First-principles data

r2SCAN gives Ba2MgAlN3 [C2/c] a density of 4.53 g/cm³ and a cohesive energy of 4.35 eV/atom.
r2SCAN predicts that orthorhombic AgZrNS [Pmmn] has a density of 5.76 g/cm³, an energy above competing phases of 57 meV/atom and a cohesive energy of 5.31 eV/atom.
r²SCAN+U predicts that monoclinic Fe11Ti4O20 [C2/c] has a density of 4.81 g/cm³ and an energy above competing phases of 10 meV/atom.
r²SCAN+rVV10 gives orthorhombic Mg2Sc2O5 [Cmcm] a density of 3.91 g/cm³, an energy above competing phases of 67 meV/atom and a cohesive energy of 6.37 eV/atom.
r²SCAN+U+rVV10 gives tetragonal CuSiO3 [P4/m] a density of 3.30 g/cm³ and an energy above competing phases of 69 meV/atom.
r²SCAN+U predicts that triclinic Y2Ni2O5 [P-1] has a density of 5.63 g/cm³ and an energy above competing phases of 94 meV/atom.
r2SCAN predicts that orthorhombic ScNi4Si3 [Amm2] has a density of 6.06 g/cm³, an energy above competing phases of 29 meV/atom, a cohesive energy of 5.27 eV/atom and a states at Fermi level of 0.48 per eV per atom.
r2SCAN predicts that hexagonal HfMn6Ge6 [P6/mmm] has a density of 8.59 g/cm³, an energy above competing phases of 6 meV/atom, a cohesive energy of 4.03 eV/atom and a states at Fermi level of 0.25 per eV per atom.